GeSiO4 [I-4], Sb substituting for Si, 1 in 5; PBE+D3(BJ); computed largest Eg near the Fermi energy 2.399 eV; computed energy of the lowest unoccupied state relative to the highest occupied state 0.216 eV
cubic manganese disulfide (MnS₂) [Fd-3m, #227], (001)-oriented surface, 7.0 Å thick film; PET-OMat-S (machine-learned potential); surface energy 0.4 J/m2
trigonal Ba₃Nb₂O₉Sr [P-3m1, #164], Ti_Nb, site fraction 1/4; DFT (PBE); a-axis lattice constant 6.002 Å; unit-cell edge length c 7.731 Å; mean dopant–neighbour distance over the 3 closest atoms 1.847 Å; volume change per atom -0.475 %
diamond cubic Si [Fd-3m], neutral O interstitial, 54-atom cell; DFT (PBE); maximum host-atom displacement 0.387 Å